* Ba1 In3 Pd1 (I4mm): r2SCAN ε″ (interband, 3 eV) 9.5, ε″ (interband, 5 eV) 5.2